Calculations on an O atom (bonded to 1 Ga and 2 Zn; to 1 In, 1 Ga and 1 Zn without the defect; 2.91 Å from the defect) at an O vacancy holding one H (charge -1; as H on metal; the missing O was bonded to 1 Ga and 2 Zn; nearest metals Ga at 1.8 Å, Zn at 2.1 Å, In at 2.5 Å, Zn at 3.0 Å and Zn at 3.4 Å) in glassy InGaZnO<sub>4</sub> with HSE06 on r2SCAN geometries (remark: such values missed their lab check; a learned potential made the glass; metals trap two of the electrons, and in HSE06 such forms are almost never as stable as charge +1; includes a lasting rearrangement of the glass) yield a C_Q(¹⁷O) of 5.47 MHz.
With r²SCAN, we obtain for an O atom (bonded to 2 In and 1 Zn; 2.82 Å from the defect) at interstitial H (charge -1; as H on metal; nearest metals In at 1.7 Å, Ga at 2.9 Å, In at 3.0 Å, In at 3.4 Å and In at 3.4 Å) in non-crystalline In–Ga–Zn oxide with [In]:[Ga]:[Zn] = 3:1:2 (remark: such values missed their lab check; a learned potential made the glass; usually not the lowest form at this charge) a C_Q(¹⁷O) of 3.56 MHz and an asymmetry parameter η of the electric field gradient tensor of 0.19.
Calculations on an O atom (bonded to 3 In and 1 Ga at 1.88 to 2.23 Å) in non-crystalline In–Ga–Zn oxide with [In]:[Ga]:[Zn] = 5:1:3 (pristine, quenched model 3) with r²SCAN (remark: such values missed their lab check; a learned potential made the glass) yield a C_Q(¹⁷O) of -2.33 MHz and an asymmetry parameter η of the electric field gradient tensor of 0.45.
Calculations on an O atom (bonded to 4 Zn; 2.96 Å from the defect) at an O vacancy holding two H (charge 0; as two H on metals; the missing O was bonded to 1 In and 3 Zn; nearest metals Zn at 2.0 Å, Zn at 2.1 Å, In at 2.4 Å, Zn at 2.6 Å and Zn at 2.6 Å) in a-InZnO (In:Zn = 1:5) with LAK on r2SCAN geometries (remark: such values missed their lab check; a learned potential made the glass) yield a C_Q(¹⁷O) of 2.22 MHz.
With r2SCAN with semicore states, we obtain for an O atom (bonded to 3 In at 2.08 to 2.11 Å) in non-crystalline In–Ga–Zn oxide with [In]:[Ga]:[Zn] = 10:1:1 (pristine, quenched model 4) (remark: such values missed their lab check; a learned potential made the glass) a C_Q(¹⁷O) of 4.83 MHz.
Calculations on an O atom (bonded to 1 Ga and 3 Zn at 1.86 to 2.09 Å) in non-crystalline In–Ga–Zn oxide with [In]:[Ga]:[Zn] = 1:1:2 (pristine, quenched model 6) with LAK on r2SCAN geometries (remark: such values missed their lab check; a learned potential made the glass) yield a C_Q(¹⁷O) of -1.50 MHz.